ZrTi<sub>2</sub>PdNi<sub>3</sub>P<sub>4</sub> in Pm, #6 | HSE06 hybrid DFT (remark: doubtful: it includes the strain energy of another functional's geometry) | energy of mixing from Zr3PdNi3P4 and Ti3PdNi3P4 in the Pm structure: 18.77 meV/atom